crystal  method  remark  result
Nd(0001)/BaMoO4(101) interface  r²SCAN+rVV10  -  shortest interatomic distance across the interface 2.23 Å; dipole-induced potential shift at the interface 1.69 eV
RuAl2(101)/AgAlS2(110) interface  r²SCAN+rVV10  -  work of separation W_sep 1.46 J/m²; shortest interatomic distance across the interface 2.32 Å; dipole-induced potential shift at the interface 0.01 eV
Cu(110)/Zr2N2S(10-10) interface  r²SCAN+rVV10  this method failed a lab check: work of separation  work of separation W_sep 1.52 J/m²
Fm-3m ScAs(100) on P21/m Bi2In4S9(001)  r²SCAN+rVV10  -  shortest interatomic distance across the interface 2.60 Å; dipole-induced potential shift at the interface -0.32 eV